DFT results

r²SCAN gives Co<sub>2</sub>Rh (Pnma, no. 62) a bulk modulus of 231 GPa. r²SCAN gives Sr<sub>2</sub>AlS<sub>3</sub> (P2<sub>1</sub>, no. 4) a formation energy of -1.94 eV per atom. r²SCAN gives Mo<sub>2</sub>B<sub>2</sub>O<sub>9</sub> (Pm, no. 6) a volume of 12.7 Å³ per atom. HSE06 predicts that RbLaReTcO6 (C2/m) has a net magnetic moment of 0.00 μB per atom. r2SCAN+rVV10 predicts that Y<sub>2</sub>Te<sub>2</sub>S (Pnma, no. 62) has a formation energy of -1.91 eV per atom. r2SCAN+rVV10 predicts that ZnGeSb<sub>2</sub> (P2<sub>1</sub>/c, no. 14) has a volume of 26.2 Å³ per atom. r2SCAN+rVV10 predicts that GeMo2O7 (P21) has a density of 5.84 g/cm³, an energy above competing phases of 33 meV/atom, a cohesive energy of 5.63 eV/atom and a states at Fermi level of 0.11 per eV per atom. r²SCAN predicts that Ac<sub>2</sub>Ge<sub>3</sub>O<sub>9</sub> (I23, no. 197) has a formation energy of -2.53 eV per atom. r²SCAN gives cubic Cr<sub>3</sub>B<sub>7</sub>O<sub>13</sub>Br a bulk modulus of 170 GPa. r²SCAN predicts that the (111) surface of CoH (Fm-3m) has a surface energy of 1.66 J/m². r²SCAN predicts that ordered InZr<sub>1.5</sub>Ti<sub>0.5</sub>S<sub>4</sub> (R-3m, no. 166) has a density of 3.86 g/cm³, an energy above competing phases of 29 meV/atom, a cohesive energy of 5.05 eV/atom and a states at Fermi level of 0.31 per eV per atom. r²SCAN predicts that the (-111) surface of Li<sub>12</sub>La<sub>3</sub>As<sub>7</sub> (P1, no. 1) has a surface energy of 0.65 J/m².